First-principles data

[r2SCAN+rVV10] anatase TiO2 (100) (bulk I41/amd, free-standing slab, 4 cation layers), bare (remark: not checked against measurements; the k-mesh can miss a band edge): electron affinity from the bulk CBM, averaged over both surfaces = 4.75 eV
[one-shot HSE06 on r2SCAN+rVV10 orbitals and geometries] isolated slab with 8 metal-atom layers built from bulk ferroelectric Pca21 ZrO2 in the (110) orientation, polar axis c, at +3% biaxial strain, bare (remark: not checked against measurements; the k-mesh can miss a band edge): electron affinity from the bulk CBM, averaged over both surfaces = 1.33 eV
[one-shot HSE06 on r2SCAN+rVV10 orbitals and geometries] a free-standing (100) film of 7 cation layers cut from body-centred tetragonal (P42/mnm) AlN, indexed on a 5.3 × 5.3 × 3.1 Å cell, bare (remark: not checked against measurements; the k-mesh can miss a band edge): electron affinity from the bulk CBM, averaged over both surfaces = 1.57 eV
[one-shot HSE06 on r2SCAN+rVV10 orbitals and geometries] a free-standing (010) film of 6 cation layers cut from monoclinic (P21/c) Hf0.5Zr0.5O2, Hf and Zr in alternate planes, with 2 H2O taken up on each face per 27 Å² cell (remark: not checked against measurements; sensitive to the arrangement of H; the k-mesh can miss a band edge): electron affinity from the bulk CBM, averaged over both surfaces = 1.29 eV
[r2SCAN+rVV10] vacuum-separated HfO2 (101) slab containing 5 cation planes and constructed from the tetragonal structure (space group P42/nmc), indexed on a 3.6 × 3.6 × 5.2 Å cell, at +3% biaxial strain, bare, held to its symmetry (remark: not checked against measurements; keeps its phase only while its symmetry is held; the k-mesh can miss a band edge): electron affinity from the bulk CBM, averaged over both surfaces = 2.30 eV
[one-shot HSE06 on r2SCAN+rVV10 orbitals and geometries] 4-cation-layer rutile (P42/mnm) GeO2(110) slab in vacuum, bare (remark: not checked against measurements; the k-mesh can miss a band edge): electron affinity from the bulk CBM, averaged over both surfaces = 5.76 eV
[one-shot HSE06 on r2SCAN+rVV10 orbitals and geometries] 16-cation-layer rutile (P42/mnm) SnO2(001) slab in vacuum, bare (remark: not checked against measurements; a one-shot gap may be too wide; the k-mesh can miss a band edge): electron affinity from the bulk CBM, averaged over both surfaces = 4.60 eV
[one-shot HSE06 on r2SCAN+rVV10 orbitals and geometries] 12-cation-layer free-standing (100) slab of NaCl-type ZnO (Fm-3m), bare (remark: not checked against measurements; the k-mesh can miss a band edge): electron affinity from the bulk CBM, averaged over both surfaces = 3.54 eV
[r2SCAN+rVV10] unsupported (01-12) slab of corundum-type α-Ga2O3 (space group R-3c) containing 4 cation layers, indexed on a 5.0 × 5.0 × 13.4 Å cell, bare (remark: not checked against measurements; the k-mesh can miss a band edge): electron affinity from the bulk CBM, averaged over both surfaces = 3.71 eV
[r2SCAN+rVV10] free-standing (01-11) film of 6 cation layers cut from hexagonal (P-3m1) La2O3, indexed on a 3.9 × 3.9 × 6.1 Å cell, 2×1 cell, with 1 NH3 taken up on each face per 55 Å² cell (remark: not checked against measurements; sensitive to the arrangement of H; the k-mesh can miss a band edge): electron affinity from the bulk CBM, averaged over both surfaces = 0.92 eV
[HSE06 on r2SCAN+rVV10 geometries] a free-standing (110) film of 5 cation layers cut from zinc blende (F-43m) GaN, indexed on a 4.5 × 4.5 × 4.5 Å cell, bare (remark: not checked against measurements; the k-mesh can miss a band edge): electron affinity from the bulk CBM, averaged over both surfaces = 3.66 eV